Calculated properties

thermal ALD of TiSi2 on Si/Ti-terminated C54-TiSi2(131) (axes a < b < c) from Ti(N(CH3)2)3Cp, then SiH2Cl2 (doses: 10 Pa for 2 s then 100 Pa for 10 s, with 5 s purges) was studied in a mean-field microkinetic model on rev-vdW-DF2 (worse than guessing on published processes) (remark: this model missed its lab check; the precursor already loosens a ligand as it lands; the model has no sink for the precursor's carbon, so any that stays limits growth; saturation is unsure, as dense layers rebuild the surface; no growth of TiSi2, with solid SiC favoured; that may be false, as this functional puts deposition too far uphill), where its net growth per cycle (GPC) of Si at 400 °C equals 0.00 atoms/nm² and its net growth per cycle (GPC) of Ti at 400 °C equals 0.00 atoms/nm².

thermal ALD of ZrSi₂ on Si-terminated ZrSi₂(021) (axes c < a < b) from ZrI₄, then Si₂H₆ (doses: 10 Pa for 2 s then 100 Pa for 10 s, with 5 s purges) was studied in a mean-field microkinetic model on r2SCAN+rVV10//rev-vdW-DF2 (worse than guessing on published processes) (remark: this model missed its lab check; some by-products' volatility is assumed; no growth of ZrSi2; that may be false, as this functional puts deposition too far uphill), where its net growth per cycle (GPC) of Si at 100 °C equals 0.00 atoms/nm², its net growth per cycle (GPC) of Zr at 100 °C equals 0.00 atoms/nm², its net growth per cycle (GPC) of Si at 200 °C equals 0.00 atoms/nm², its net growth per cycle (GPC) of Zr at 200 °C equals 0.00 atoms/nm², its net growth per cycle (GPC) of Si at 300 °C equals 0.0075 atoms/nm² and its net growth per cycle (GPC) of Zr at 300 °C equals 0.00 atoms/nm².

Within a mean-field microkinetic model on rev-vdW-DF2 (worse than guessing on published processes), thermal ALD of TiSi on Si-terminated TiSi(210) (axes b < c < a) from Ti(CH3)2Cp2, then SiHCl3, then H2 (doses: 10 Pa for 2 s then 100 Pa for 10 s then 100 Pa for 10 s, with 5 s purges) (remark: this model missed its lab check; growth from the precursor alone may be false; the model has no sink for the precursor's carbon, so any that stays limits growth; some by-products' volatility is assumed; etching, with solid TiC favoured; that may be false, as this functional puts deposition too far uphill; etching may be this functional's error) is found to have a net growth per cycle (GPC) of Si at 300 °C of -0.16 atoms/nm² and a net growth per cycle (GPC) of Ti at 300 °C of -0.16 atoms/nm².

thermal AB-cycle ALD of Ti₅Si₃ (A = TiI₄, B = Si₃H₈) on Si/Ti-terminated Ti₅Si₃(0001) (doses: 10 Pa for 2 s then 100 Pa for 10 s, with 5 s purges) was studied in a mean-field microkinetic model on optB88-vdW//rev-vdW-DF2 (worse than guessing on published processes) (remark: this model missed its lab check; some by-products' volatility is assumed; no growth of Ti5Si3; that may be false, as this functional puts deposition too far uphill), where its net growth per cycle (GPC) of Si at 100 °C equals 0.00 atoms/nm², its net growth per cycle (GPC) of Ti at 100 °C equals 0.00 atoms/nm², its net growth per cycle (GPC) of Si at 200 °C equals 0.0052 atoms/nm² and its net growth per cycle (GPC) of Ti at 200 °C equals 0.00 atoms/nm².

Within a mean-field microkinetic model on r2SCAN+rVV10//rev-vdW-DF2 (worse than guessing on published processes), thermal ALD of RuSi with RuF₅ as the first precursor and Si₃H₈ as the co-reactant on the Ru/Si-terminated (110) face of CsCl-structured RuSi (doses: 10 Pa for 2 s then 100 Pa for 10 s, with 5 s purges) (remark: this model missed its lab check; saturation is unsure, as dense layers rebuild the surface; self-limited growth, off the film's composition) is found to have a net growth per cycle (GPC) of Si at 100 °C of 0.049 atoms/nm².